Computed values

We ran GGA-PBEsol on ZnNiO2 [P-4m2, #115] (remark: not the ground state) and found that its formation energy is -0.9 eV per atom.

When Hf3TaN4 [R-3m] is calculated with vdW-DF-cx, the formation energy is -1.9 eV per atom.